Computed values

1. LaGaO3 (space group Imma), -1.5% [001] uniaxial strain: HSE06 theoretical band gap 4.94 eV; vs experimental value: unstrained LaGaO3 (orthorhombic perovskite, Pnma): band gap 4.4 eV
2. Ni2Ge (space group P63/mmc), at 6 GPa: PBE+SOC density of states within about 0.2 eV of the Fermi level 0.578 states/eV per atom
3. In2GaAs3 (space group I-4m2), -1.6% equibiaxial strain in (001): PBE lattice constant a 4.200 Å, lattice constant c 18.43 Å, density 5.354 g/cm³, mean distance to the nearest neighbour 2.581 Å, shortest distance from In to its first shell of neighbours 2.641 Å, longest distance from In to its first shell of neighbours 2.647 Å
4. MnZn5O6 (space group P3m1), under uniaxial strain of +3% in the [11-20] direction, other dimensions fixed: PBE net magnetic moment 0.41 μB/atom
5. Sr2HfTiO6 (space group Fm-3m): SevenNet-0 (machine-learned potential) volume 13.2 Å³/atom
6. TiW2 (space group Fmmm): MACE-MPA-0 (machine-learned potential) lowest optical phonon at the zone centre (negative if imaginary) 115.1 cm⁻¹
7. Mn3Al (space group Fm-3m): LDA (remark: not the ground state; doubtful) volume 10.8 Å³/atom
8. Al2SbAs (space group R3m), -2.4% equibiaxial strain in (0001): HSE06@PBE theoretical smallest direct gap 1.076 eV